Simulation summary

B1 NaH / DFT-PBE / low-frequency dielectric constant: 10
NaBiZr2O6 [R3, rhombohedral], +1% biaxial strain in the (10-10) plane / DFT-r2SCAN / low-frequency dielectric constant: 35